orthorhombic Fe3CoNi8 (Cmmm, #65) (+1.5% biaxial strain in the (001) plane, other dimensions held) was studied in r2SCAN+rVV10, where its DOS near E_F (about ±0.4 eV) equals 0.530 states/eV per atom, its near-E_F spin polarization equals -46.95 % and its max. atomic spin moment m_s equals 3.158 μ_B.

monoclinic Pb5HgSe6 (C2/m, #12) (-0.75% biaxial strain in the (001) plane) was studied in HSE06, where its longest Pb bond length in the first coordination shell equals 3.205 angstrom and its (001) out-of-plane strain equals 0.812 %.

Within r2SCAN+SOC, monoclinic Zr2Au4Cd3 (C2/m, #12) (remark: doubtful: it includes the strain energy of another functional's geometry) is found to have a formation energy from the elements of -0.4 eV per atom.

Within DD-RSH-CAM, triclinic PN2Cl5 (P1, #1) is found to have a calculated band gap E_g of 6.7 eV.

orthorhombic Y5ScIn2O2 (Amm2, #38) was studied in HSE06, where its cell volume per atom equals 22 Å3/atom.

Within rev-vdW-DF2, monoclinic ordered In0.75Ga0.25Te0.25Se0.5S0.25 (P2/m, #10) (+0.75% shear strain between [100] and [010]) is found to have an E(ε) − E(0) of 0.110 meV/atom and a shear stress of 0.161 GPa.

Within WC, trigonal CsScMnI6 (P312, #149) (+3% biaxial strain in the (0001) plane, other dimensions held) is found to have a max. atomic spin moment m_s of 4.423 μ_B.

orthorhombic ScI3 (Cmcm, #63) was studied in r2SCAN+D3(BJ)+SOC, where its total-energy difference E − E_P63/m equals -20.06 meV/atom.